Simulation summary

According to rev-vdW-DF2//r2SCAN+rVV10, the reaction SiH4(g) → SiH3* + H* (dissociative adsorption; SiH3 goes to the Ge atom and H to the Si atom) at two bonded surface atoms (bare Si and bare Ge) on otherwise H-saturated Si(110) (1.25 nm² surface cell) (remark: not checked against measurements) has an adsorption energy before reaction (negative if bound) of -0.32 eV and an E_rxn (product vs. separated reactants) of -1.77 eV. According to HSE06-D3(BJ)//r2SCAN+rVV10 with a ωB97M-V cluster correction, the etch step (*Si)2(*SiF)SnF + HF(g) → (*Si)(*SiF)SnF2 + *SiH (HF breaking the Sn-Si back bond; Sn in place of the reacting Si atom) on Si(100)-2×1 with the dangling bond of every dimer atom saturated by one F (1.18 nm² surface cell) (remark: not checked against measurements) has a reactant adsorption energy (negative if bound) of -0.59 eV and an energy of reaction (infinitely separated reactants to product) of 0.19 eV. At the RPBE//r2SCAN+rVV10 level, the reaction O-SiMe3* + O3 → O-SiMe2(OOOMe)* (oxidant's insertion; following O-H* + SiMe3(NMe2) → O-SiMe3* + HNMe2; the grafted Si is bonded to one O of the surface) on α-cristobalite SiO2(101) with 4.9 single silanols per nm² (1.63 nm² cell) (remark: not checked against measurements) shows an adsorption energy before reaction (negative if bound) of 0.12 eV, an E_rxn (product vs. separated reactants) of -2.15 eV and an E_rxn at the most stable site found (product vs. separated reactants) of -2.22 eV. At the HSE06-D3(BJ)//r2SCAN+rVV10 level, the reaction SiH2Cl2(g) → SiH2Cl* + Cl* (dissociative adsorption) at two bonded surface atoms (bare Ge and bare Ge) on otherwise H-covered Ge(110) (1.36 nm² cell) (remark: not checked against measurements) shows an adsorption energy before reaction (negative if bound) of -0.50 eV and an E_rxn (product vs. separated reactants) of -1.79 eV. According to r2SCAN+rVV10, the etch step (*NH)2(*O)Si(OH) + HCl(g) → (*NH)(*O)SiCl(OH) + *NH2 (HCl breaking the Si-N back bond) on amorphous Si2N2O with 1.7 NH2, 3.4 OH and 3.4 NH per nm² (at the Si that starts bonded to O at 1.62, O at 1.66, N at 1.70 and N at 1.73 Å, whose 1.73 Å bond breaks, 1.18 nm² cell) (remark: not checked against measurements; a proton is already shared or passed in the adsorbed state; one patch of a glass that a learned potential made; one site of one small amorphous model; the surface is metastable, as it has a lower form) has a reactant adsorption energy (negative if bound) of -0.85 eV. At the HSE06-D3(BJ)//r2SCAN+rVV10 with a CCSD(T) cluster correction level, the etch step (*N)2(*NH)SiBr + HF(g) → (*N)2(*NH)SiF + HBr(g) (HF replacing Br) on β-Si3N4(0001) surface with 6.0 NH2 groups and 6.0 NH groups per nm² (1.50 nm² surface cell) (remark: not checked against measurements) shows a reactant adsorption energy (negative if bound) of -0.68 eV, a relative energy of the separated products (separated reactants = 0) of -0.52 eV, an energy of reaction from infinitely separated reactants to surface-bound products prior to desorption of -0.89 eV and an E_des of the gaseous product of 0.36 eV. According to HSE06-D3(BJ)//r2SCAN+rVV10, the reaction C2H2(g) → C2H2* (addition to dangling bonds; one C atom bonds to the bare site) at a bare Si atom on otherwise H-covered (0001) surface of 4H-SiC (with an H-terminated Si neighbour, 0.98 nm² supercell) (remark: not checked against measurements) has an adsorption energy before reaction (negative if bound) of -0.21 eV and an E_rxn (product vs. separated reactants) of -1.44 eV. At the RPBE//r2SCAN+rVV10 level, the ligand transfer O* + CCl4 → O-CCl3* + Cl*, which hands Cl to a top Ga atom (originally bonded to 3 O) on pristine β-Ga2O3(010) (1.37 nm² surface cell) (remark: not checked against measurements; the surface is metastable, as it has a lower form) shows an adsorption energy before reaction (negative if bound) of 0.27 eV and a product energy with respect to the separated reactants of -2.12 eV.